DFT results

orthorhombic PtSi(101)/trigonal TiS2(0001) stack
functional: r²SCAN+rVV10
remark: this method failed a lab check: work of separation
work of separation: 0.977 J/m²

monoclinic ZrO2(110)/monoclinic LuNbO4(010) stack
functional: r²SCAN+rVV10
work of separation: 1.38 J/m²
shortest distance across: 2.13 Å
interface dipole: -0.805 eV

fcc Pt(100)/tetragonal PrOBr(001) stack
functional: r²SCAN+rVV10
remark: this method failed a lab check: work of separation
work of separation: 0.566 J/m²

hexagonal AlB2(0001)/cubic SiGe(110) stack
functional: r²SCAN+rVV10
remark: this method failed a lab check: work of separation
work of separation: 1.87 J/m²

Im-3m Na(110) on I-4 Ni3P(100), fit 3
functional: r²SCAN+rVV10
work of separation: 1.57 J/m²
shortest distance across: 2.76 Å
contact potential: -1.88 eV

orthorhombic SiS2(100)/hexagonal MoTe2(0001) stack
functional: r²SCAN+rVV10
work of separation: 0.147 J/m²
shortest distance across: 3.75 Å
interface dipole: -0.113 eV

cubic CdSe(110)/trigonal TiS2(0001) stack
functional: r²SCAN+rVV10
work of separation: 0.235 J/m²
shortest distance across: 3.16 Å
interface dipole: -0.199 eV

orthorhombic Na2PtO2(001)/cubic CdTe(110) stack
functional: r²SCAN+rVV10
work of separation: 0.552 J/m²
shortest distance across: 2.31 Å
interface dipole: -2.06 eV

tetragonal MoSi2(101)/cubic CdSe(110) stack
functional: r²SCAN+rVV10
remark: this method failed a lab check: work of separation
work of separation: 1.24 J/m²

cubic Co2MnSi(110)/orthorhombic Bi2S3(100) stack
functional: r²SCAN+rVV10
remark: this method failed a lab check: work of separation
work of separation: 1.57 J/m²

cubic NiAl(110)/hexagonal NbN(10-10) stack
functional: r²SCAN+rVV10
work of separation: 2.18 J/m²
shortest distance across: 1.91 Å
contact potential: -0.721 eV

R-3m RbPrSe2(0001) on F-43m InP(111)A, fit 2
functional: r²SCAN+rVV10
work of separation: 0.355 J/m²
shortest distance across: 3.42 Å
interface dipole: -1.78 eV